Simulation summary

| crystal | case | method | remark | result |
|---|---|---|---|---|
| the aqueous reaction H10N6Si4 (SMILES N1[SiH]2N[SiH]3N[SiH]1N[SiH](N2)N3) + H2O → H12N6OSi4 (SMILES N[SiH]1N[SiH]2N[SiH](O)N[SiH](N1)N2) | undissociated molecules at 1 mol/L in pure water, no explicit solvent | ωB97M-V/SMD//B3LYP-D4 | checked against only a few measurements | Gibbs free energy change for the reaction at 25 °C -86.0 kJ/mol; electronic energy of reaction -117.1 kJ/mol |
| the aqueous reaction CH3C(O)OOH + SiHF(OH)2 → CH3COOH + SiF(OH)3 | undissociated molecules at 1 mol/L in pure water, no explicit solvent | DLPNO-CCSD(T)/CBS//B3LYP-D4 plus ωB97M-V/SMD solvation | checked against only a few measurements | Gibbs free energy change for the reaction at 25 °C -457.4 kJ/mol |
| the aqueous reaction HF + SiF3(OGe(OH)3) → SiF4 + Ge(OH)4 | undissociated molecules at 1 mol/L in pure water, no explicit solvent | ωB97M-V/C-PCM//B3LYP-D4 | checked against only a few measurements | Gibbs free energy change for the reaction at 25 °C -12.3 kJ/mol |
| reaction in water with HCl and Sn(OH)3(OIn(OH)2(H2O)) as reactants and InCl(OH)2(H2O) and Sn(OH)4 as products | undissociated molecules at 1 mol/L in pure water, no explicit solvent | r2SCAN-D4/SMD//B3LYP-D4 | checked against only a few measurements | Gibbs free energy change for the reaction at 25 °C -87.5 kJ/mol |
| reaction of SiF2(NHSiH3)2 with H3PO4 in aqueous solution to form SiH3(NH2) and SiF2(NHSiH3)(OP(O)(OH)2) | undissociated molecules at 1 mol/L in pure water, no explicit solvent | ωB97M-V/C-PCM//B3LYP-D4 | checked against only a few measurements | Gibbs free energy change for the reaction at 25 °C -19.4 kJ/mol |
| the aqueous reaction H2O + SiH(OH)3 → Si(OH)4 + H2 | undissociated molecules at 1 mol/L in pure water, no explicit solvent | r2SCAN-D4/SMD//B3LYP-D4 | checked against only a few measurements | Gibbs free energy change for the reaction at 25 °C -95.5 kJ/mol |
| the aqueous reaction CH3C(O)OOH + SiH(OH)(SiH3)(OSiH3) → CH3COOH + Si(OH)2(SiH3)(OSiH3) | undissociated molecules at 1 mol/L in pure water, no explicit solvent | ωB97M-V/C-PCM//B3LYP-D4 | checked against only a few measurements | Gibbs free energy change for the reaction at 25 °C -449.3 kJ/mol |
| transformation of Si(OH)2(CH3)(OSiH3) plus HF into SiF(OH)2(CH3) plus SiH3(OH) under aqueous conditions | undissociated molecules at 1 mol/L in pure water, no explicit solvent | LC-ωPBE-D3(BJ)/SMD//B3LYP-D4 | checked against only a few measurements; the continuum hydrates HF too weakly | Gibbs free energy change for the reaction at 25 °C -32.0 kJ/mol |
| transformation of HF plus Si(OH)3(SiH2OH) into SiH2F(OH) plus SiH(OH)3 under aqueous conditions | undissociated molecules at 1 mol/L in pure water, no explicit solvent | DLPNO-CCSD(T)/CBS//B3LYP-D4 plus ωB97M-V/SMD solvation | checked against only a few measurements; the continuum hydrates HF too weakly | Gibbs free energy change for the reaction at 25 °C -165.5 kJ/mol |
| aqueous reaction HF + [BF2(OH)(OSiH3)]⁻ → [BF3(OH)]⁻ + SiH3(OH) | undissociated molecules at 1 mol/L in pure water, no explicit solvent | DLPNO-CCSD(T)/CBS//B3LYP-D4 plus ωB97M-V/SMD solvation | ωB97M-V favors borates' fluorination far too much, to judge by measurements; the continuum hydrates HF too weakly; continuum solvation is poor at so high a charge | Gibbs free energy change for the reaction at 25 °C -45.2 kJ/mol |
| transformation of HBr plus In(OH)2(AsH2)(H2O) into AsH3 plus InBr(OH)2(H2O) under aqueous conditions | undissociated molecules at 1 mol/L in pure water, no explicit solvent | ωB97M-V/SMD//B3LYP-D4 | checked against only a few measurements | Gibbs free energy change for the reaction at 25 °C -63.1 kJ/mol; electronic energy of reaction -60.9 kJ/mol |
| aqueous reaction CH3COOH + In(OH)2(OIn(OH)2(H2O))(H2O) → In(OH)2(OC(O)(CH3))(H2O) + In(OH)3(H2O) | undissociated molecules at 1 mol/L in pure water, no explicit solvent | ωB97M-V/SMD//B3LYP-D4 | checked against only a few measurements | Gibbs free energy change for the reaction at 25 °C 8.5 kJ/mol; electronic energy of reaction 27.7 kJ/mol |
| the aqueous reaction SiH(NH2)3 + H2O2 → Si(OH)(NH2)3 + H2O | undissociated molecules at 1 mol/L in pure water, no explicit solvent | ωB97M-V/C-PCM//B3LYP-D4 | checked against only a few measurements | Gibbs free energy change for the reaction at 25 °C -443.3 kJ/mol |
| aqueous reaction H2O + H14Si9 (SMILES [SiH2]1[SiH]2[SiH2][SiH]3[SiH2][SiH]1[SiH2][SiH]3[SiH2]2) → H16OSi9 (SMILES O[SiH]1[SiH2][SiH]2[SiH2][SiH]([SiH3])[SiH2][SiH]1[SiH2]2) | undissociated molecules at 1 mol/L in pure water, no explicit solvent | ωB97M-V/SMD//B3LYP-D4 | checked against only a few measurements | Gibbs free energy change for the reaction at 25 °C -38.3 kJ/mol; electronic energy of reaction -58.6 kJ/mol |
| aqueous reaction H3PO4 + In(OH)2(NHIn(OH)2(H2O))(H2O) → P(O)(OH)2(OIn(OH)2(H2O)) + In(OH)2(NH2)(H2O) | undissociated molecules at 1 mol/L in pure water, no explicit solvent | PBE0-D3(BJ)/SMD//B3LYP-D4 | checked against only a few measurements | Gibbs free energy change for the reaction at 25 °C -46.3 kJ/mol |
| transformation of HF plus Si(OH)3(OSiH3) into H2O plus SiF(OH)2(OSiH3) under aqueous conditions | undissociated molecules at 1 mol/L in pure water, no explicit solvent | r2SCAN-D4/SMD//B3LYP-D4 | checked against only a few measurements; the continuum hydrates HF too weakly | Gibbs free energy change for the reaction at 25 °C -34.9 kJ/mol |
| aqueous reaction HOOCCOOH + Zn(OH)(OGa(OH)2(H2O))(H2O)2 → Zn(OH)(OC(O)(C(O)(OH)))(H2O)2 + Ga(OH)3(H2O) | undissociated molecules at 1 mol/L in pure water, no explicit solvent | LC-ωPBE-D3(BJ)/SMD//B3LYP-D4 | checked against only a few measurements | Gibbs free energy change for the reaction at 25 °C -7.9 kJ/mol |
| the aqueous reaction CH3COOH + Si(CH3)3(OSi(OH)3) → Si(CH3)3(OC(O)(CH3)) + Si(OH)4 | undissociated molecules at 1 mol/L in pure water, no explicit solvent | DLPNO-CCSD(T)/CBS//B3LYP-D4 plus ωB97M-V/SMD solvation | checked against only a few measurements | Gibbs free energy change for the reaction at 25 °C 17.1 kJ/mol |
| transformation of H2O2 plus SiH3(GeH3) into H2O plus SiH3(OGeH3) under aqueous conditions | undissociated molecules at 1 mol/L in pure water, no explicit solvent | DLPNO-CCSD(T)/CBS//B3LYP-D4 plus ωB97M-V/SMD solvation | checked against only a few measurements | Gibbs free energy change for the reaction at 25 °C -434.1 kJ/mol |
| formation of Si(OH)3(NH2) and SiH3(NHSiH3) from Si(OH)2(NH2)(N(SiH3)2) and H2O in aqueous solution | undissociated molecules at 1 mol/L in pure water, no explicit solvent | DLPNO-CCSD(T)/CBS//B3LYP-D4 plus ωB97M-V/SMD solvation | checked against only a few measurements | Gibbs free energy change for the reaction at 25 °C -39.9 kJ/mol |
| transformation of HCl plus Si(NH2)4 into NH3 plus SiCl(NH2)3 under aqueous conditions | undissociated molecules at 1 mol/L in pure water, no explicit solvent | LC-ωPBE-D3(BJ)/SMD//B3LYP-D4 | checked against only a few measurements | Gibbs free energy change for the reaction at 25 °C -56.0 kJ/mol |
| the aqueous reaction HF + Sn(OH)3(OGa(OH)2(H2O)) → Ga(OH)3(H2O) + SnF(OH)3 | undissociated molecules at 1 mol/L in pure water, no explicit solvent | LC-ωPBE-D3(BJ)/SMD//B3LYP-D4 | checked against only a few measurements; the continuum hydrates HF too weakly | Gibbs free energy change for the reaction at 25 °C -26.4 kJ/mol |
| reaction of H3PO4 with GaCl2(NH2)(H2O) in aqueous solution to form NH3 and P(O)(OH)2(OGaCl2(H2O)) | undissociated molecules at 1 mol/L in pure water, no explicit solvent | r2SCAN-D4/SMD//B3LYP-D4 | checked against only a few measurements | Gibbs free energy change for the reaction at 25 °C 20.2 kJ/mol |
| the aqueous reaction HF + Ta(O)(OH)2(OTa(O)(OH)2) → Ta(O)F(OH)2 + Ta(O)(OH)3 | undissociated molecules at 1 mol/L in pure water, no explicit solvent | LC-ωPBE-D3(BJ)/SMD//B3LYP-D4 | checked against only a few measurements; the continuum hydrates HF too weakly | Gibbs free energy change for the reaction at 25 °C -27.6 kJ/mol |
| transformation of HF plus Si(OH)2(OSiH3)2 into H2O plus SiF(OH)(OSiH3)2 under aqueous conditions | undissociated molecules at 1 mol/L in pure water, no explicit solvent | r2SCAN-D4/SMD//B3LYP-D4 | checked against only a few measurements; the continuum hydrates HF too weakly | Gibbs free energy change for the reaction at 25 °C -32.9 kJ/mol |
| aqueous reaction HF + H15FOSi10 (SMILES O[Si]1(F)[SiH]2[SiH2][SiH]3[SiH2][SiH]([SiH2]2)[SiH2][SiH]1[SiH2]3) → H16F2OSi10 (SMILES O[Si](F)(F)[SiH]1[SiH2][SiH]2[SiH2][SiH2][SiH2][SiH]([SiH2]2)[SiH2]1) | undissociated molecules at 1 mol/L in pure water, no explicit solvent | LC-ωPBE-D3(BJ)/SMD//B3LYP-D4 | checked against only a few measurements; the continuum hydrates HF too weakly | Gibbs free energy change for the reaction at 25 °C -94.8 kJ/mol |
| aqueous reaction CH3COOH + Si(OH)3(OB(OH)2) → B(OH)2(OC(O)(CH3)) + Si(OH)4 | undissociated molecules at 1 mol/L in pure water, no explicit solvent | DLPNO-CCSD(T)/CBS//B3LYP-D4 plus ωB97M-V/SMD solvation | checked against only a few measurements | Gibbs free energy change for the reaction at 25 °C 19.2 kJ/mol |
| the aqueous reaction NH3 + Si(NH2)3(N(SiH3)2) → Si(NH2)4 + SiH3(NHSiH3) | undissociated molecules at 1 mol/L in pure water, no explicit solvent | ωB97M-V/C-PCM//B3LYP-D4 | checked against only a few measurements | Gibbs free energy change for the reaction at 25 °C 11.5 kJ/mol |
| reaction in water with H2O and Si(OH)3(NHSi(OH)3) as reactants and Si(OH)3(NH2) and Si(OH)4 as products | undissociated molecules at 1 mol/L in pure water, no explicit solvent | ωB97M-V/SMD//B3LYP-D4 | checked against only a few measurements | Gibbs free energy change for the reaction at 25 °C -41.4 kJ/mol; electronic energy of reaction -20.2 kJ/mol |
| reaction in water with HCl and Hf(OH)3(NHHf(OH)3) as reactants and Hf(OH)3(NH2) and HfCl(OH)3 as products | undissociated molecules at 1 mol/L in pure water, no explicit solvent | PBE0-D3(BJ)/SMD//B3LYP-D4 | checked against only a few measurements | Gibbs free energy change for the reaction at 25 °C -99.9 kJ/mol |
| transformation of Si(OCH3)(OSiH3)3 plus HF into SiF(OCH3)(OSiH3)2 plus SiH3(OH) under aqueous conditions | undissociated molecules at 1 mol/L in pure water, no explicit solvent | LC-ωPBE-D3(BJ)/SMD//B3LYP-D4 | checked against only a few measurements; the continuum hydrates HF too weakly | Gibbs free energy change for the reaction at 25 °C -23.4 kJ/mol |
| the aqueous reaction NH2OH + Si(OH)(OSiH3)3 → Si(ONH2)(OSiH3)3 + H2O | undissociated molecules at 1 mol/L in pure water, no explicit solvent | ωB97M-V/C-PCM//B3LYP-D4 | checked against only a few measurements | Gibbs free energy change for the reaction at 25 °C 15.2 kJ/mol |